DFT results

bare NiAl(110), C atom (bonded to H, N and C; one of 2 alike) of intact adsorbed pyridine, coverage 1.08 per nm² / RPBE ΔSCF on r²SCAN+rVV10 geometries (remark: its lab check passed, but had no case like this) / core-level C 1s binding energy (from the Fermi level, calibrated to one measured line): 285.19 eV
clean Si(100)-p(2×2) with buckled dimers, C atom (in CH3; bonded to 3 H, and to Si of the surface) of reacted BMe3 (split into C2H6B (on Si) and CH3 (on Si)), 0.85 nm⁻² coverage / r²SCAN ΔSCF on r²SCAN+rVV10 geometries (remark: its lab check passed, but had no case like this; other products may be lower) / core-level C 1s binding energy (from the vacuum level of the adsorbate-free surface, calibrated to one measured line): 288.89 eV
bare RuAl (110) substrate, C atom (bonded to H and 2 C, and to Ru of the surface; one of 4 alike) of intact adsorbed HfCp(NMe2)3, 1.00 nm⁻² coverage / r²SCAN ΔSCF on r²SCAN+rVV10 geometries (remark: its lab check passed, but had no case like this; partly dissociated, with a bond stretched by over 18%; at best metastable, as a reacted form is lower) / core-level C 1s binding energy (from the Fermi level, calibrated to one measured line): 283.82 eV
dehydrated amorphous SiO2 with strained, exposed Si sites and 1.4 free OH/nm², C atom (bonded to 3 H and Si; C-Si 1.86 Å; one of 2 alike) of intact adsorbed SiMe3(NMe2), 0.69 nm⁻² coverage / r²SCAN ΔSCF on r²SCAN+rVV10 geometries (remark: its lab check passed, but had no case like this; one small patch, and a learned potential made the glass; the surface is metastable, as it has a lower form) / core-level C 1s binding energy (from the vacuum level of the adsorbate-free surface, calibrated to one measured line): 290.46 eV